With r²SCAN+rVV10, we obtain for a 4-layer stack of BN in Ab Bc Ab Bc stacking (stacking order: bottom → top, anions: uppercase) (remark: not checked against measurements) an interlayer E_bind (per interface) of 21.26 meV Å⁻².
Calculations on a van der Waals heterostructure of monolayer GaSe on polar monolayer Ga2Se3 (α-In2Se3 structure) (cells: 1×1 on 1×1, strained to fit: polar layer, polar-layer dipole: away from GaSe, contact side: sixfold (CN = 6)) with rev-vdW-DF2 (remark: not checked against measurements) yield a binding energy between the layers of 17.01 meV Å⁻², a d_int (distance between the layers' facing atomic planes) of 3.110 Å and a V(top vacuum) − V(bottom vacuum) of -1.007 V.
Calculations on a 3-layer stack of InSe in AbbA CaaC AccA stacking (stacking order: bottom → top, anions: uppercase) with r²SCAN+rVV10 (remark: not checked against measurements) yield an interlayer E_bind (per interface) of 14.82 meV Å⁻², an electrostatic potential step Δφ across the slab (vacuum above minus below) of -0.1 mV and an OOP 2D polarization (positive when pointing up) of -0.001 pC/m.
With rev-vdW-DF2, we obtain for a bilayer of H-MoSTe (Te-Mo-S from the bottom) on WSe2 sliding from AbA BcB to AbA CaC stacking (sites lettered from the bottom, anions in capitals, strained to a common lattice) (remark: not checked against measurements; sensitive to the choice of valence shells) a binding energy between AbA CaC-stacked layers of 22.87 meV Å⁻², an E_barrier for sliding from AbA CaC of 19.04 meV per unit cell, an area-normalised barrier to interlayer sliding from AbA CaC stacking of 1.995 meV Å⁻², a sliding barrier (out of AbA BcB stacking) of 12.42 meV per unit cell and an interlayer τ_max (sliding from AbA CaC) of 502 MPa.
Calculations on 1L-WSe2 on 2L-MoSe2 (AbA BaB AcA from the bottom) (bottom-up stacking notation, uppercase anions, strained into a commensurate 1×1 cell) with DFT (LDA) (remark: not checked against measurements; the LDA lacks long-range dispersion) yield an interlayer E_bind (per interface) of 13.16 meV Å⁻².
Calculations on a bilayer of MoSSe (S-Mo-Se from the bottom) on MoSe2 sliding from AbA BcB to AbA CaC stacking (bottom-up stacking notation, uppercase anions, strained into a commensurate 1×1 cell) with r²SCAN+rVV10 (remark: not checked against measurements) yield an interlayer binding energy (in AbA BcB stacking) of 21.82 meV/Å², a sliding barrier (out of AbA BcB stacking) of 18.44 meV per unit cell, a sliding barrier per area (out of AbA BcB stacking) of 1.994 meV/Å², an E_barrier for sliding from AbA CaC of 12.94 meV per unit cell and a peak interlayer shear stress (out of AbA BcB stacking) of 510 MPa.
With DFT (LDA), we obtain for 2L-PtS2 (antiparallel, AbC AcB → AbC BaC sliding) (εxx = εyy = -4%, atomic planes listed from the bottom, A/B/C for anions and a/b/c for cations) (remark: not checked against measurements; the LDA lacks long-range dispersion) a binding energy between the layers of 12.48 meV Å⁻².
Calculations on a bilayer of α-In2Se3-type Ga2Se3 (fourfold side down) sliding from AbBcA BaAcB to AbBcA CbBaC stacking (stacking order: bottom → top, anions: uppercase) with optB86b-vdW (remark: not checked against measurements; rough, as the gap is nearly or fully closed; sensitive to the choice of valence shells) yield an interlayer binding energy (in AbBcA BaAcB stacking) of 19.80 meV/Å² and a peak interlayer shear stress (out of AbBcA BaAcB stacking) of 301 MPa.